Simulation summary

| formula | space group | functional | result |
|---|---|---|---|
| hexagonal FrMgI₃ | P6₃/mmc, No. 194 | r2SCAN + spin-orbit coupling | r²SCAN bandgap including SOC 3.56 eV |
| monoclinic BaPt₂Ge₂ | C2/c, No. 15 | DFT (r2SCAN) | Ge quadrupolar coupling constant CQ (absolute value) 45.6 MHz; frequency of the uppermost Ge NQR line 7.30 MHz |
| trigonal RbLiSeCl₆ | P312, No. 149 | r2SCAN+rVV10 | average QTAIM charge of Rb 0.89 e; average QTAIM charge of Li 0.91 e; average QTAIM charge of Se 1.31 e; average QTAIM charge of Cl -0.52 e |
| triclinic V₁₁Sb₉O₄₀ | P1̄, No. 2 | r2SCAN+U | formation enthalpy -2.11 eV/atom |
| monoclinic PtSiSb | P2₁/c, No. 14 | DFT (r2SCAN) | bulk/shear modulus ratio 1.65; longitudinal wave velocity 5.01 km s⁻¹; shear wave velocity 2.90 km s⁻¹; Debye-averaged speed of sound 3.22 km s⁻¹; characteristic Debye temperature Θ 355 K; theoretical minimum κL 0.82 W/m-K |
| Ag₂NiAlF₇ weberite | - | r2SCAN+U shifted to the HSE06 gap | photon energy at which the direct absorption coefficient reaches 1 μm⁻¹ 5.00 eV; calculated blueshift of the absorption onset from the bandgap 1.06 eV; photon energy at which the direct absorption coefficient reaches 10 μm⁻¹ 7.19 eV; coefficient of direct absorption for 589 nm light 0.00 per μm; ideal solar cell efficiency for a 0.5 μm thick absorber with direct absorption only 0.0 % |
| tetragonal AgAuIn | I4mm, No. 107 | DFT (r2SCAN) | bandwidth of hyperbolic dispersion 0.00 eV; ⟨ε2^inter⟩ (800–2500 nm) 33 |
| Ba3In2Ga2Ge4 | P-3m1 | DFT (r2SCAN) | Vzz at the In nucleus 6.12 ×10²¹ V/m²; ηQ(In) 0.00; In quadrupolar coupling constant CQ (absolute value) 114 MHz; frequency of the uppermost In NQR line 19.0 MHz; Vzz at the Ga nucleus -0.93 ×10²¹ V/m²; ηQ(Ga) 0.00 |
| Cu2ZrSi | Cmcm | DFT (r2SCAN) | elastic constant C44 70.2 GPa; elastic constant C55 112 GPa; elastic constant C66 31.5 GPa |
| V4O7F5 | P1 | r2SCAN+U | V–O nearest-neighbor distance 1.60 Å; V–F nearest-neighbor distance 1.89 Å |
| monoclinic Cs₂Cu₃ScF₁₂ | C2/m, No. 12 | DFT (r2SCAN) | magnetisation μ0M 0.083 T; spin polarisation at the Fermi level -42 % |
| hexagonal Ti₂CBi | P6₃/mmc, No. 194 | DFT (r2SCAN) | elastic constant C11 214 GPa; elastic constant C12 134 GPa; elastic constant C13 58.2 GPa; elastic constant C33 200 GPa; elastic constant C44 57.8 GPa |